First-principles data

Compound & Symmetry & System & measured & Method & Remark & Result \\
\hline
In3AuCo(11-20) & P3m1 & 4.5 Å thick & - & HISS & - & average DOS within approximately ±0.2 eV of the Fermi level 0.353 states/eV per atom \\
ZrK2F6(010) & C2/c & 11.4 Å thick & - & PBEsol & - & surface energy per unit area 0.30 J/m2 \\
VNbF6 & Fm-3m & Zr substitutional on Nb, 1 of 4 replaced & - & LDA & not the ground state & ΔE_sub -3.66 eV \\
Al6CuAg & Fm-3m & Co substitutional on Cu, 1 of 4 replaced & - & PBEsol & - & ΔE_sub -0.38 eV \\
ZrCo2As2 & P4/nmm & (100) surface, 7.9 Å film & - & PBEsol & - & surface energy per unit area 1.32 J/m2 \\
Ga2AlMn6B6 & C2/m & - & - & PBEsol & - & E_f -0.40 eV atom⁻¹ \\
GaAl3In6P4As6 & Pm & - & - & r2SCAN & - & effective mass of electrons 0.08 m_e \\
PoSbBr & P3m1 & sheet, 4L & - & rVV10 & - & energy of cleavage 0.73 J/m2 \\
Ca2CrPO7 & Cm & - & - & HISS & - & theoretical gap between the highest occupied and lowest unoccupied levels 3.358 eV; maximum spin magnetic moment on a single atom 0.850 Bohr magnetons \\
AgPd & P-6m2 & - & - & r2SCAN & - & average DOS within approximately ±0.4 eV of the Fermi level 0.450 states/eV per atom \\
AlCrTaC(11-20) & P-6m2 & 7.4 Å thick & - & HSE12s & - & work function 3.77 eV \\
ZnMg6CaO8 & P4/mmm & neutral Mg vacancy (site 3 of 3), calculated in a cell of 32 atoms & - & HLE17 & - & theoretical widest band gap in the vicinity of the Fermi level 4.097 eV; theoretical gap between the highest occupied and lowest unoccupied levels 0.000 eV \\
MoWS3Se & - & vanadium substitutional on W in a sheet, 1 of 6 replaced & - & GFN1-xTB (tight binding) & - & theoretical widest band gap in the vicinity of the Fermi level 0.865 eV; theoretical gap between the highest occupied and lowest unoccupied levels 0.000 eV \\
Al2Ni5Ge & C2/m & Si substitutional on Ge, 1 of 4 replaced & - & HSE06 & - & average DOS within approximately ±0.4 eV of the Fermi level 0.339 states/eV per atom \\
Sn4CaSe5 & Immm & neutral Se vacancy (site 1 of 3), pure-element reservoirs, 30-atom supercell & - & TM & doubtful: it includes the strain energy of another functional's geometry & formation energy 2.92 eV \\
GaIn7P7Sb & Cm & neutral native P interstitial, pure-element reservoirs, 32-atom supercell & - & r2SCAN-L & doubtful: it includes the strain energy of another functional's geometry & formation energy 2.41 eV \\
ScAl2Si & P4/mmm & Ga substituting for Al, 1 in 16 & - & MACE-MPA-0 (machine-learned potential) & - & ΔE_sub -0.06 eV \\
Al3Pd2Nb(101) & P4/mmm & 11.3 Å thick & - & HSE06 & - & theoretical band-gap energy 0.00 eV \\
La8GeP3Te4 & R-3m & I substitutional on Te (site 1 of 2), 1 of 8 replaced & - & SCAN & - & average DOS within approximately ±0.4 eV of the Fermi level 0.392 states/eV per atom \\
Y2OS2 & P21/c & Te substitutional on S (5-fold site), 1 of 16 replaced & - & optPBE-vdW & - & theoretical widest band gap in the vicinity of the Fermi level 2.270 eV; theoretical gap between the highest occupied and lowest unoccupied levels 2.270 eV \\
PdZrAs & P63/mmc & Au substitutional on Pd, 1 of 12 replaced & - & BEEF-vdW & - & ΔE_sub 1.11 eV \\
Al3Ag3Ti2 & Pmmm & - & - & PBEsol+DMFT & - & largest long-lived d-shell local moment in the paramagnetic state 0.352 Bohr magnetons; largest instantaneous d-shell magnetic moment 1.731 Bohr magnetons; quasiparticle mass enhancement 1/Z 1.246 \\
Cd3ZnSTe3 & Amm2 & neutral Te vacancy (next to 4 Cd), 32-atom cell & - & HSE06 & - & theoretical widest band gap in the vicinity of the Fermi level 1.732 eV; theoretical gap between the highest occupied and lowest unoccupied levels 1.732 eV \\
reidite (ZrSiO4) & I41/a & - & a = 4.712 Å (scheelite) & r2SCAN & - & lattice parameter a 4.742 angstrom; cell length c 10.53 angstrom \\
NiPtFe2(11-20) & R-3m & 6.5 Å thick & - & r2SCAN & - & net magnetization 1.86 μ_B/atom \\
CoY7I12 & R-3 & - & - & r2SCAN & - & lattice parameter a 15.53 angstrom; cell length c 10.87 angstrom \\
Bi2O2Te & I4/mmm & As substituting for Te, 1 in 5 & - & HSE06 & doubtful: it includes the strain energy of another functional's geometry & ΔE_sub 1.75 eV \\
In4NP2As(010) & Cm & 4.0 Å thick & - & r2SCAN+rVV10 & - & ionization potential (IP) 5.67 eV \\
ZnIrTaMg(110) & F-43m & 13.3 Å thick & - & r2SCAN & - & surface energy per unit area 1.86 J/m2 \\
NiMn2Cr & Fm-3m & - & - & PBEsol & doubtful & lattice parameter a 5.645 angstrom; theoretical density 8.144 g/cm³; mean nearest-neighbour distance 2.444 angstrom; shortest interatomic contact 2.444 angstrom \\
NbS2 & - & sheet & - & r2SCAN & - & work function 5.49 eV \\
HfNiGe2 & Pmn21 & (100) surface, 5.8 Å film & - & r2SCAN+rVV10 & - & average DOS within approximately ±0.2 eV of the Fermi level 0.466 states/eV per atom \\